Computed values

MACE-MPA-0 (machine-learned potential) predicts that ordered YSc0.5In0.5N2 in No. 119 has an average volume per atom of 13.5 Å³ per atom.

HSEsol gives a (11-20) slab of ordered Cd0.5Hg0.5S0.5Se0.5 in No. 160 (4.2 Å thick film) an E_vac − E_CBM of 3.82 eV.